Computed values

crystal	space group	system	method	remark	electron effective mass m* [m_0]
triclinic ScInLi2SSe3	P1, #1	-	DFT (PBEsol)	-	0.77
triclinic C6H12N2S4	P-1, #2	at 2 gigapascals	HSE06+D3(BJ)	doubtful	0.56
Na2SeO4	Cmcm	-	DFT (LDA)	-	0.52
monoclinic SbCl5	P2_1/c, #14	-	HISS	-	1.15
Pb3Zn3S2Se4	Cm	-	DFT (r2SCAN)	-	0.47
rhombohedral cesium indium iodide (CsIn4I5)	R-3m, #166	-	DFT (r2SCAN)	-	0.41
tetragonal MgB2GeN4	I-42m, #121	-	DFT (PBEsol)	-	0.58
monoclinic GaAgMg2SeO3	Cm, #8	-	DFT (LDA)	-	0.18